Simulation summary

The band of the O-H stretch of OH bonded to Hf and Si (one mode per cell) at the reacting site after the step O-HfCl3* + H2O → O-HfCl2(OH)* + HCl (earlier: HfCl4 binds at O-H and loses Cl as HCl) on α-cristobalite SiO2(101) slab bearing 4.9 single silanols (≡Si-OH) per square nanometer of surface (1.6 nm² cell) was studied in r2SCAN+rVV10 (remark: not checked against measurements; the product may have lower forms), where its per-cell infrared absorption intensity for light polarized normal to the surface equals 6.1 km/mol.
Within r2SCAN+rVV10, the band of the antisymmetric C-H stretch of CH3 bonded to N (the lower in wavenumber of 2 such; one mode per cell) at the reacting site after the step Hf(NEtMe)4 → Hf(NEtMe)3* + NEtMe* on clean p(2×2)-reconstructed Si(100) surface with asymmetric dimers (1.2 nm² cell) (remark: not checked against measurements; this method's intensities are noisy on Si and Ge, and weak ones by twofold or more; the product may have lower forms) is found to have a per-cell infrared absorption intensity for light polarized normal to the surface of 9.6 km/mol.